Simulation summary

In experiments on unstrained LaAlO3 (amorphous), the band gap is 5.6 eV. LDA (VWN) predicts that cubic perovskite lanthanum aluminate (+1% biaxial strain in the (001) plane) has a calculated band gap of 3.2 eV.

r²SCAN+rVV10 predicts that HfMnSe4 (C2/m) has a net magnetic moment μ of 0.5 Bohr magnetons per atom.

HSE12s gives WRu3CoSi5 (P4mm) (+2.4% biaxial strain in the (001) plane) a mean atomic volume of 12 Å³/atom.

r²SCAN+rVV10 gives La4PtNi2Pd (Pmm2) a D(E) averaged from about 0.2 eV below to about 0.2 eV above E_F of 0.761 states/eV per atom.

PBEsol+DMFT predicts that Mn4Co5 (I4/mmm) (+2.4% uniaxial strain along [100]) has a calculated band gap of 0.0 eV.

SCAN gives CaSnC2O6 (R-3) (+1.5% biaxial strain in the (0001) plane) a calculated minimum vertical band gap of 4.104 eV.

DFT-PBEsol gives ZrTe (P-6m2) (remark: doubtful) an avg. Fermi velocity v_F of 2.636 10⁵ m/s.

hybrid DFT (HSE06) predicts that CdZr3C2 (P63/mmc) has a calculated band gap of 0.0 eV.

hybrid DFT (HSE06) gives MgPb3Sn2S6 (P3m1) (on the lattice of MgPb3Sn2Se6) a calculated band gap of 1.4 eV.

DFT-PBEsol predicts that MnFeSn2 (P4/mmm) (remark: not the ground state) has a mean atomic volume of 16 Å³/atom.

hybrid DFT (HSE06) gives AlSiO3 (P-31m) (+2% uniaxial strain along [1-100], other dimensions held) a calculated band gap of 6.7 eV.

DFT (r2SCAN) gives SnGePb4 (Cm) a D(E) averaged from about 0.2 eV below to about 0.2 eV above E_F of 0.201 states/eV per atom.

DFT (r2SCAN) predicts that Zn2PbS3 (P-3m1) has a mean atomic volume of 19 Å³/atom.

DFT-PBEsol predicts that Lu3PtAu2 (P4/mmm) has a formation energy of -1.0 eV per atom.

DFT (r2SCAN) gives Sb2CrO2S3 (I4/mmm) (spins alternating (101) planes) a D(E) averaged from about 0.4 eV below to about 0.4 eV above E_F of 0.383 states/eV per atom and a largest on-site spin moment of 2.938 μB.

DFT (r2SCAN) predicts that MgHg3Se3Te (P3m1) has a stiffness matrix element C44 of 11.61 GPa, a Voigt-Reuss-Hill Poisson ratio ν_VRH of 0.366, a longitudinal sound speed in the polycrystalline material of 3.083 km s⁻¹, a transverse elastic wave velocity in the polycrystal of 1.417 km s⁻¹ and an elastic-constant Debye temperature T_D of 152.5 K.